| crystal | symmetry | functional | result |
|---|---|---|---|
| C1 Mn2 Pa1 Si2 | P4/mmm | r2SCAN | nearest neighbours (Mn–C) 2.00 Å; nearest neighbours (Si–Si) 2.32 Å; nearest neighbours (Pa–C) 2.58 Å |
| P2 Pb2 S6 | P2_1/c | r2SCAN | nearest neighbours (P–S) 2.02 Å; nearest neighbours (Pb–S) 3.01 Å |